## Rh₄Ir(101̄1) surface in R3̄m, no. 166, 9.3 Å slab
PET-OMAD-S (machine-learned potential) results
E_surf: 2.67 J/m²

## ZnCu₂Br₄(101) surface in I4̄2m, no. 121, 5.0 Å slab
MACE-MPA-0 (machine-learned potential) results
E_surf: 0.03 J/m²

## In₃Hf₅(110) surface in P4/mmm, no. 123, 10.9 Å slab
PBEsol results
E_surf: 1.66 J/m²

## AlZn(100) surface in P4/nmm, no. 129, 4.2 Å slab
PET-OMat-S (machine-learned potential) results
E_surf: 0.90 J/m²

## BaRh2Si2 in P21/c, (010) surface, 10.0 Å film
r2SCAN results
E_surf: 1.33 J/m²

## SnVO₄(100) surface in I4₁md, no. 109, 9.8 Å slab
HSE03 results
remark: doubtful: it includes the strain energy of another functional's geometry
E_surf: 0.76 J/m²

## Zn₄LaMg₂(100) surface in I4/mmm, no. 139, 3.5 Å slab
HISS+SOC results
remark: doubtful: it includes the strain energy of another functional's geometry
E_surf: 1.09 J/m²

## ScLuO₂(112̄0) surface in R3̄m, no. 166, 6.9 Å slab
MS-B86bl results
remark: doubtful: it includes the strain energy of another functional's geometry
E_surf: 0.99 J/m²